compound	system	method	remark	result
gaseous InMe(SH)	name: methyl(sulfanyl)indium	ωB97M-V//ωB97X-D3(BJ)	-	E(cation, optimized) − E(cation, neutral geometry) -0.99 eV; anion relaxation energy (E_relaxed − E_neutral geometry) -0.44 eV
gaseous Hf(OEt)2	name: diethoxohafnium	ωB97M-V//ωB97X-D3(BJ)	-	E(cation, optimized) − E(cation, neutral geometry) -0.34 eV
gaseous SeOF2	name: difluorooxoselenium	ωB97M-V//ωB97X-D3(BJ)	-	E(cation, optimized) − E(cation, neutral geometry) -0.42 eV; anion relaxation energy (E_relaxed − E_neutral geometry) -1.93 eV
gaseous CF2BrCF2Br	name: 1,2-dibromotetrafluoroethane	ωB97M-V//ωB97X-D3(BJ)	-	E(cation, optimized) − E(cation, neutral geometry) -0.95 eV
gaseous WO(NMe2)	name: (dimethylamido)oxotungsten	ωB97M-V//ωB97X-D3(BJ)	a ground state's spin is unsure; spin-contaminated	E(cation, optimized) − E(cation, neutral geometry) -0.57 eV
gaseous Pt(C2H4)(CO)3	name: tricarbonyl(ethylene)platinum	ωB97M-V//ωB97X-D3(BJ)	-	E(cation, optimized) − E(cation, neutral geometry) -0.88 eV
gaseous c-C5H10	name: cyclopentane	ωB97M-V//ωB97X-D3(BJ)	-	E(cation, optimized) − E(cation, neutral geometry) -0.86 eV
gaseous c-C2H4O	name: ethylene oxide	ωB97M-V//ωB97X-D3(BJ)	-	E(cation, optimized) − E(cation, neutral geometry) -0.12 eV